First-principles data

4H-carborundum, pair made of vanadium replacing Si and a C monovacancy, on the hexagonal C and hexagonal Si sites, net moment 2 μB at charge +1 and 1 μB at charge 0 by HISS (remark: the spin is unsure; such values missed their lab check) → photoluminescence linewidth at 0 K for recombination of a conduction-band electron with the defect in charge state +1 0.37 eV, emission FWHM at 0 K for hole capture in charge state 0 0.41 eV